* Sr2Pd4As3P in P-4m2: DFT (r2SCAN) ε2^inter(0.5 eV) 68, ε2^inter(0.75 eV) 44, ε2^inter(1 eV) 32, ε2^inter(1.25 eV) 29, ε2^inter(1.5 eV) 18, ε2^inter(2 eV) 7.6
* AsBa2PSi in Pmmn, No. 59: r2SCAN+rVV10 ε2^inter(0.5 eV) 51, ε2^inter(0.75 eV) 13, ε2^inter(1 eV) 6.6, ε2^inter(1.25 eV) 4.6, ε2^inter(1.5 eV) 4.8, ε2^inter(2 eV) 4.7
* La4BiTe3 in I4/mmm: r2SCAN+rVV10 ε2^inter(3 eV) 5.9, ε2^inter(5 eV) 10
* platinum titanium telluride PtTi2Te6 in P-31m, No. 162: r2SCAN+rVV10 ε2^inter(3 eV) 15, ε2^inter(5 eV) 6.5
* nickel copper silicide Ni2CuSi4 in R-3m, No. 166: DFT (r2SCAN) ε2^inter(3 eV) 14, ε2^inter(5 eV) 9.3
* Sc5IrCu4 intermetallic in P4/mmm, No. 123: DFT (r2SCAN) ε2^inter(3 eV) 8.3, ε2^inter(5 eV) 10
* BaMg11 intermetallic in I41/amd, No. 141: DFT (r2SCAN) ε2^inter(3 eV) 4.2, ε2^inter(5 eV) 1.0
* SrCuAu11 intermetallic in C2/m, No. 12: DFT (r2SCAN) ε2^inter(0.5 eV) 90, ε2^inter(0.75 eV) 55, ε2^inter(1 eV) 38, ε2^inter(1.25 eV) 28, ε2^inter(1.5 eV) 18, ε2^inter(2 eV) 9.5
* Ir2LaNiSc2Sn3 in Amm2, No. 38: DFT (r2SCAN) ε2^inter(3 eV) 17, ε2^inter(5 eV) 9.5
* Y2TiRuSi2 in P-4m2: DFT (r2SCAN) ε2^inter(0.5 eV) 45, ε2^inter(0.75 eV) 32, ε2^inter(1 eV) 25, ε2^inter(1.25 eV) 25, ε2^inter(1.5 eV) 24, ε2^inter(2 eV) 17
* SrPt2Ga2 intermetallic in P4/nmm, No. 129: DFT (r2SCAN) ε2^inter(0.5 eV) 87, ε2^inter(0.75 eV) 66, ε2^inter(1 eV) 35, ε2^inter(1.25 eV) 26, ε2^inter(1.5 eV) 18, ε2^inter(2 eV) 14
* Au14InSn in P4/mmm: DFT (r2SCAN) ε2^inter(3 eV) 8.1, ε2^inter(5 eV) 5.1
* AgGeSeTe in P4mm, No. 99: r2SCAN+rVV10 ε2^inter(3 eV) 8.4, ε2^inter(5 eV) 10
* yttrium iridium boride YIr12B6 in R-3m, No. 166: DFT (r2SCAN) ε2^inter(0.5 eV) 74, ε2^inter(0.75 eV) 40, ε2^inter(1 eV) 33, ε2^inter(1.25 eV) 26, ε2^inter(1.5 eV) 27, ε2^inter(2 eV) 31
* NaAuIn2 intermetallic in Cmcm, No. 63: DFT (r2SCAN) ε2^inter(3 eV) 12, ε2^inter(5 eV) 3.1
* As2Pd6Si in P-62m, No. 189: DFT (r2SCAN) ε2^inter(0.5 eV) 46, ε2^inter(0.75 eV) 33, ε2^inter(1 eV) 34, ε2^inter(1.25 eV) 28, ε2^inter(1.5 eV) 29, ε2^inter(2 eV) 26
* A15 Ta3Ge in Pm-3n: DFT (r2SCAN) ε2^inter(3 eV) 17, ε2^inter(5 eV) 14
* MgRh intermetallic in C2/m, No. 12: DFT (r2SCAN) ε2^inter(0.5 eV) 30, ε2^inter(0.75 eV) 27, ε2^inter(1 eV) 30, ε2^inter(1.25 eV) 34, ε2^inter(1.5 eV) 32, ε2^inter(2 eV) 27
* Cu10GaAl6 in P-31m: DFT (r2SCAN) ε2^inter(3 eV) 15, ε2^inter(5 eV) 6.2
* nickel cobalt selenide NiCo2Se6 in C2/m, No. 12: r2SCAN+rVV10 ε2^inter(3 eV) 10, ε2^inter(5 eV) 6.0
* titanium tantalum carbide Ti3TaC2 in R-3m, No. 166: DFT (r2SCAN) ε2^inter(3 eV) 12, ε2^inter(5 eV) 9.8
* Y2Rh2ZnAl in Ibam: DFT (r2SCAN) ε2^inter(3 eV) 12, ε2^inter(5 eV) 6.2
* Zr3TaNi2 intermetallic in Fmm2, No. 42: DFT (r2SCAN) ε2^inter(0.5 eV) 121, ε2^inter(0.75 eV) 84, ε2^inter(1 eV) 59, ε2^inter(1.25 eV) 47, ε2^inter(1.5 eV) 34, ε2^inter(2 eV) 24
* PtAg6Au8 intermetallic in R-3, No. 148: DFT (r2SCAN) ε2^inter(0.5 eV) 167, ε2^inter(0.75 eV) 58, ε2^inter(1 eV) 25, ε2^inter(1.25 eV) 13, ε2^inter(1.5 eV) 10, ε2^inter(2 eV) 9.3
* ZrNiRhAl in F-43m: DFT (r2SCAN) ε2^inter(3 eV) 18, ε2^inter(5 eV) 13
* iron cobalt tin silicide Fe4Co2SnSi in P-4m2, No. 115: DFT (r2SCAN) ε2^inter(0.5 eV) 24, ε2^inter(0.75 eV) 9.1, ε2^inter(1 eV) 18, ε2^inter(1.25 eV) 17, ε2^inter(1.5 eV) 23, ε2^inter(2 eV) 21
* ScHfNiIr in F-43m: DFT (r2SCAN) ε2^inter(3 eV) 8.6, ε2^inter(5 eV) 13
* ScNi8 in I4/mmm: DFT (r2SCAN) ε2^inter(3 eV) 14, ε2^inter(5 eV) 8.7
* N2PTi3 in P63/mmc, No. 194: DFT (r2SCAN) ε2^inter(3 eV) 6.6, ε2^inter(5 eV) 7.4
* nickel gallium antimonide Ni8GaSb2 in C2/m, No. 12: DFT (r2SCAN) ε2^inter(0.5 eV) 73, ε2^inter(0.75 eV) 44, ε2^inter(1 eV) 36, ε2^inter(1.25 eV) 34, ε2^inter(1.5 eV) 27, ε2^inter(2 eV) 18
* magnesium cobalt rhodium carbide MgCoRh2C in P4/mmm, No. 123: DFT (r2SCAN) ε2^inter(3 eV) 12, ε2^inter(5 eV) 6.5
* Y6AgZn5 intermetallic in Cmmm, No. 65: DFT (r2SCAN) ε2^inter(3 eV) 12, ε2^inter(5 eV) 4.1